Calculated properties

Formula; Symmetry; Case; Functional; Remark; Result
CH3OH* dissociation to CH3O* and H* on the Ir(211) surface with 1.6 preadsorbed EtCp ligands per nm²; -; in-plane cell area 1.82 nm²; RPBE//rev-vdW-DF2; the clean surface's cell may differ in width; ΔE_a,app (covered − clean), with gas-phase reference states 0.05 eV
amorphous indium gallium oxide with an atomic In:Ga ratio of 1:5; -; "Ga atom (bonded to 5 O; to 4 O without the defect; 3.62 Å from the defect) at an O vacancy (charge +2; the missing O was bonded to 3 Ga; nearest metals Ga at 2.2 Å, Ga at 2.3 Å, Ga at 2.3 Å, Ga at 3.4 Å and In at 3.4 Å)"; r2SCAN; "such values missed their lab check; a learned potential made the glass"; "nuclear quadrupole coupling constant C_Q of ⁷¹Ga -23.8 MHz; asymmetry η_Q of the quadrupole coupling tensor 0.50"
monoclinic HfO2; P21/c; C on O's site next to Si on Hf's site, on the O site with 4 Hf neighbours at a mean 2.20 Å, net spin 1 μB at charge -1 and 0 μB at charge -2; r²SCAN + one-dimensional multiphonon theory with HSE06 coupling; "one charge is never the lowest (negative U); such values missed their lab check badly, and real capture can be far faster"; direct non-radiative multiphonon capture cross-section for electrons at 300 K, defect initially in charge state -1 5e-19 cm²
platinum dialuminide; #225; Ga(Al) defect; r2SCAN; -; "q_Bader(Ga) 0.54 e; local magnetic moment on Ga 0 Bohr magnetons; defect relaxation volume 0.2 Å³; closest Ga-Pt contact 2.58 Å; closest Ga-Al contact 2.95 Å"
zinc-blende InP; F-43m; In on P's site, charge +2, spin 1, about C3v symmetry, nucleus: P with 4 In at 2.52 to 2.57 Å, 4.3 Å from the atom with the most spin, mean of 6 alike; DD-PBE0 on HSE06 geometries; "the ground state is unsure; the isotropic part lacks core polarization"; "³¹P Fermi contact hyperfine constant 21.6 MHz; b(³¹P) (A∥ = a + 2b) 10.7 MHz"
TaAl3; I4/mmm; D022 structure, in tension along [111], other stresses relaxed; RPBE; "not checked against measurements; in r2SCAN an instability sets in before the peak"; engineering strain at the peak of the tensile stress–strain curve 25 %
O vacancy near the SiO2/Al0.25Ga0.75N interface, polar faces of Al0.25Ga0.75N; -; 5.9 Å into the amorphous SiO2 from interface 1, the metal face, (0001), of Al0.25Ga0.75N against SiO2, total charge +1, reaction: among the atoms of Si-H-Si, a step that breaks O-Si and Si-H and forms Ga-O and O-H; HISS; "one path at one site in one model; a more direct path may be much lower; may include a change elsewhere in the stack; more than one step, with one saddle converged; not checked against measurements"; "E_a,fwd 3.86 eV; barrier height for the reverse reaction 0.59 eV"
amorphous indium gallium oxide with an atomic In:Ga ratio of 3:1; -; "O atom (of a hydroxyl; neighbours Ga at 1.99 Å (which has 6 O), In at 2.13 Å (4 O); H at 0.987 Å; 0.99 Å from the defect) at interstitial H (charge -1; as a hydroxyl; nearest metals Ga at 2.7 Å, Ga at 2.7 Å, In at 2.8 Å, In at 2.8 Å and Ga at 3.2 Å)"; HSE06 ΔSCF on r²SCAN geometries; "a learned potential made the glass; metals trap two of the electrons, and in HSE06 such forms are almost never as stable as charge +1; includes a lasting rearrangement of the glass; without the cell's charged background, about 0.2 eV higher per unit of positive charge"; O 1s core-level shift (CLS) from the mean O binding energy in the pristine film 0.27 eV
rutile GeO2; P42/mnm; vanadium (V, which isn't a vacancy) on Ge's site, charge -1, spin 1, about D2h symmetry, nucleus: V with 6 O at 1.97 Å, part of the defect and with the most spin; r²SCAN on HSE06 geometries; -; ∫(ρ↑ − ρ↓) dV over the atom's Voronoi cell 1.792 electrons
gaseous La(OH)(OiPr); -; name: hydroxo(isopropoxo)lanthanum; ωB97M-V//ωB97X-D3(BJ); not checked against measurements; adiabatic EA 0.63 eV
amorphous indium zinc oxide with an atomic In:Zn ratio of 1:3; -; O atom (neighbours Zn at 1.97 Å (which has 4 O), Zn at 2.02 Å (4 O), Zn at 2.04 Å (4 O), In at 2.22 Å (6 O)), quenched structure 5, no defects, broadening of 1 eV, energy axis shifted so the ZnO peak matches experiment; r²SCAN with a full core hole; "such values missed their lab check; a learned potential made the glass"; "O K-edge onset energy (σ = 0.25 Mb) 532.02 eV; center of mass of the O K-edge XAS spectrum between 528 and 548 eV 538.20 eV; energy position of peak 1 of 2 in the O K-edge X-ray absorption near-edge structure 535.2 eV; O K-edge absorption peak energy (2nd of 2 peaks) 545.2 eV"
a regular C-O bond near the interface of SiO2 on 4H-SiC(1-100); -; 0.4 Å into the amorphous SiO2 from interface 1, total charge 0, reaction: C-O + H2O → C-OH + H-O; HISS + transition-state theory with a kT/h prefactor; "one path at one site in one model; may include a change elsewhere in the stack; more than one step, with one saddle converged; the reactants have a lower arrangement; not checked against measurements"; "log10(k_f/s⁻¹) with zero-point energy correction at 125 °C -15.2; log10(k_f/s⁻¹) with zero-point energy correction at 400 °C -3.5"
bilayer of WSSe (S-W-Se from the bottom) on WSSe (Se-W-S from the bottom) sliding from AbA BcB to AbA CaC stacking; -; under -4% biaxial strain, stacking listed bottom to top, anions in uppercase; rev-vdW-DF2; not checked against measurements; "lattice parameter fixed to that of the isolated monolayer at the same strain 3.104 Å; change in the electrostatic potential offset (upper vacuum plateau minus lower) 118.9 mV; 2D ferroelectric polarization (half the magnitude of the out-of-plane dipole change per area on switching) 0.526 pC/m; C11 component of the monolayer's 2D stiffness tensor 187.7 N/m; C12 component of the monolayer's 2D stiffness tensor 34.6 N/m"
bare Pd(111); -; ordered monolayer of the amine C18H39N (R-NH2 → RNH2*, R = octadecyl), 3.81 molecules per nm², 1 per cell; optB88-vdW on rev-vdW-DF2 geometries; "not checked against measurements; r2SCAN+rVV10's magnetism here may be an artefact; noisy by about 0.05 eV"; substrate workfunction (WF) before SAM deposition 5.59 eV
bond-breaking step CH3CH2I* → CH3CHI* + H* on chlorine-precovered molybdenum (110), 8.9 Cl nm⁻²; -; in-plane cell area 1.12 nm²; RPBE//rev-vdW-DF2; the layer rearranges into a higher form than its reference, and a lower one may exist; "activation barrier for the back reaction starting from separately adsorbed products 0.31 eV; E_a,app (from the gas-phase reactant) 3.23 eV"
4H-SiC; P63mc; O on C's site next to O on C's site, 4H polytype, charge -1, C1 symmetry, atom: the defect's O with the longer distance to its nearest Si, with 3 Si as neighbours; r2SCAN; -; "highest single-atom vibrational wavenumber with all other atoms frozen 643 cm⁻¹; Einstein wavenumber along the intermediate principal axis (all other atoms fixed) 508 cm⁻¹; single-atom vibrational frequency in the softest direction with all other atoms frozen 387 cm⁻¹"
Si-O scission by HF2⁻(aq) in Si(OH)3-OAl(OH)2(H2O) (Al silicate cluster); -; microsolvated by 3 extra waters, 1 mol/L etchant, associative route; PBE0-D3(BJ)/SMD//B3LYP-D4; "this method missed its lab check; includes the metal's uptake of water; the metal may hold too few waters; forms with a further bridge, which can be much lower, were left out"; "G(TS1) − G(separated reactants) for Si–F formation at 25 °C 25.1 kJ/mol; ΔG(INT1, adduct) at 25 °C relative to separated reactants 23.2 kJ/mol"
pristine Ta(110); -; ordered monolayer of the carboxylic acid C7H5F9O2 (R-COOH → RCOO* + ½ H2, R = 1H,1H,2H,2H-perfluorohexyl), surface density 3.26 molecules per nm², 1 in each cell; rev-vdW-DF2; "this kind of calculation missed its lab check; such changes were mostly too negative; a carboxylate has bent over, and binds through its carbon too"; coating-induced work function change 0.38 eV
gaseous Te(SMe)2; -; name: bis(methanethiolato)tellurium; binary-encounter-Bethe (BEB) theory on G0W0 levels//ωB97X-D3(BJ); not checked against measurements; "electron-impact total ionization cross section (TICS) at 70 eV 20.2 Å²; electron-impact total ionization cross section (TICS) at 100 eV 18.8 Å²; electron-impact total ionization cross section (TICS) at 200 eV 13.9 Å²; electron-impact total ionization cross section (TICS) at 500 eV 7.76 Å²; electron-impact total ionization cross section (TICS) at 1000 eV 4.60 Å²"
Ge(001)-2x1:Cl; -; "reaction Si2H6(g) + Cl* → SiH3* + SiH3Cl(g) (exchange with a surface group; the two bonds swap partners) at a surface Ge atom, A = 2.56 nm² per surface cell"; transition-state theory on RPBE//r²SCAN+rVV10; not checked against measurements; "log10 of the rate in s⁻¹ per unoccupied site for gas-phase reactant at 1 Torr crossing the barrier at 300 °C -23.4; log10 of the rate in s⁻¹ per unoccupied site for gas-phase reactant at 1 Torr crossing the barrier at 400 °C -19.6; log10 of the rate in s⁻¹ per unoccupied site for gas-phase reactant at 1 Torr crossing the barrier at 500 °C -16.9"
bare AlN(10-10); -; "F atom (bonded to C; F-C 1.36 Å; one of 3 alike) of intact adsorbed hexafluorobutadiene, coverage 1.08 per nm²"; PBEsol ΔSCF on r²SCAN+rVV10 geometries; "its lab check passed, but had no case like this; at best metastable, as a reacted form is lower"; E_B(F 1s) (adsorbate-free surface E_vac = 0, calibrated to one experimental line) 691.58 eV
nickel monogermanide; #62; MnP-type, b < a < c, uniaxial tension along [100], all other stress components relaxed; r2SCAN; -; "transverse strain ε_[010] under an applied tensile strain of 15% -11.5 %; transverse strain ε_[010] under an applied tensile strain of 17.5% -13.0 %; transverse strain ε_[010] under an applied tensile strain of 20% -14.3 %; transverse strain ε_[010] under an applied tensile strain of 22.5% -15.7 %; transverse strain ε_[010] under an applied tensile strain of 24% -16.4 %; transverse strain ε_[010] under an applied tensile strain of 25% -16.7 %"
elementary step SiCl3CH2CHCH2* → SiCl2CH2CHCH2* + Cl* at the Co/Si-terminated (110) surface of CoSi2; -; -; r²SCAN+rVV10//rev-vdW-DF2; not checked against measurements; reaction energy at infinite separation of the adsorbed species -1.07 eV
Si–N bond cleavage by F⁻ in the silicon nitride cluster model SiF3-NHSiH3 in aqueous solution; -; microsolvated by 2 extra waters, 1 mol/L etchant, associative route; r²SCAN-D4/SMD//B3LYP-D4; this method missed its lab check; "relative Gibbs energy of TS4 (Si-N bond breaking, 25 °C, separated reactants set to zero) -52.5 kJ/mol; product-complex free energy at 25 °C, referenced to the free reactants -71.6 kJ/mol"
homogeneous gas-phase protolytic reaction between W(NH2)F5 and NH3 producing W(NH2)2F4 and HF; -; -; PBE0-D3(BJ)//ωB97X-D3(BJ); the same calculation in ωB97M-V missed its lab check on transition metals' reaction enthalpies; ΔH_rxn at 298 K 36.9 kJ/mol
amorphous In-Ga-Zn oxide (In:Ga:Zn = 2:1:1); -; "In atom (with a share of the trapped electrons; neighbours O at 2.12, 2.12, 2.22 and 2.51 Å; nearest metal In at 2.89 Å; 4.39 Å from the defect) at interstitial H (charge -1; as a hydroxyl; nearest metals Zn at 2.6 Å, In at 2.7 Å, In at 3.0 Å, In at 3.1 Å and In at 3.1 Å)"; HSE06 ΔSCF on r²SCAN geometries; "not checked against measurements; a learned potential made the glass; metals trap two of the electrons, and in HSE06 such forms are almost never as stable as charge +1; includes a lasting rearrangement of the glass; without the cell's charged background, about 0.2 eV higher per unit of positive charge"; In 3d core-level shift (CLS) from the mean In binding energy in the pristine film -0.53 eV
H-terminated Si(100)-(2×1) with one H per dimer atom; -; reaction Si-H* + BMe3 → Si-BMe2* + CH4 (ligand exchange on a hydrogen-ended surface), in-plane supercell area of 1.18 nm²; transition-state theory on RPBE//r²SCAN+rVV10; not checked against measurements; "log10 of the gas-surface reaction rate per available site (s⁻¹) at a reactant partial pressure of 1 Torr and 100 °C -21.4; log10 of the gas-surface reaction rate per available site (s⁻¹) at a reactant partial pressure of 1 Torr and 200 °C -16.9; log10 of the gas-surface reaction rate per available site (s⁻¹) at a reactant partial pressure of 1 Torr and 300 °C -13.9; log10 of the gas-surface reaction rate per available site (s⁻¹) at a reactant partial pressure of 1 Torr and 400 °C -11.8"
initially bare Al(100), then modified (added O: 3.1 per nm²); -; recoil ejection of O from the surface, kick along the outward normal to the O atom, which has 3 O-Al bonds to the surface and is outermost, 1.27 nm² cell at 0 K; r²SCAN molecular dynamics; "this method missed its lab check on differences between elements' cohesive energies; from the kinematics of one elastic head-on hit from behind, so not a sputtering threshold"; "minimum He ion energy needed to transfer the threshold recoil energy 15.4 eV; minimum Ne ion energy needed to transfer the threshold recoil energy 9.99 eV; minimum Ar ion energy needed to transfer the threshold recoil energy 12.1 eV; minimum Kr ion energy needed to transfer the threshold recoil energy 18.3 eV; minimum Xe ion energy needed to transfer the threshold recoil energy 25.5 eV; minimum electron kinetic energy needed to reach the recoil threshold 67.4 keV"
interstitial O at the interfaces of SiO2 on both polar surfaces of GaN; -; 5.1 Å into the GaN from interface 2, the N face, (000-1), of GaN against SiO2, bonded to 4 Ga at charge +2, bonded to 3 Ga at charge -2; TASK; "one site in one model; shallow levels aren't counted; includes a wider rearrangement of the stack; the defect moves or rebonds away from this site"; "equilibrium charge state with E_F = E_VBM of GaN 2 e; equilibrium charge state with E_F at the conduction band edge of GaN -2 e"
β-gallia; #12; H(i)–Ge(Ga) center, charge 0, on the Ga site with 4 O at 1.84 to 1.87 Å, atom: O with 1 Ge at 1.85 Å and 2 Ga at 1.87 to 2.03 Å, 1.9 Å from the defect; PBEsol ΔSCF on r²SCAN geometries; such values missed their lab check; "O 1s core-level shift relative to the same site in the perfect crystal 0.19 eV; O 1s XPS chemical shift vs. the mean of all oxygen sites in the defect-free crystal 0.30 eV"
α-quartz SiO2(0001), 9.7 geminal silanols/nm², after OH → F exchange of 9.7 per nm²; -; one impact of a neutral 50 eV Ar atom, incident along the surface normal, on a trajectory passing 1.19 Å from the F atom 1.3 Å above the top and 1.39 Å from the Si atom at the top, substrate at 0 K; r²SCAN molecular dynamics; "not checked against measurements; one trajectory, not a mean"; "Ar kinetic energy after reflection 2.34 eV; retained energy fraction of reflected Ar 4.7 %; exit angle of the scattered Ar from the surface normal 11 °; scattering angle θ of reflected argon (from the direction of incidence) 169 °"
one Pt atom on free-standing monolayer 1H-MoS2 with Re in place of one Mo; -; -; RPBE on r²SCAN+rVV10 geometries; "not checked against measurements; the top is a crossing of two electronic states; a lower state that displaces an atom of the sheet isn't counted"; trans-sheet penetration energy barrier measured from the deepest adsorption or binding site 4.31 eV